Calculated properties

Crystal	Method	Remark	Computed insulator band gap [eV]
amorphous Ca0.8Nb0.2O1.11N0.12/4H-SiC	dielectric-dependent PBE0	a learned potential made the glass	4.915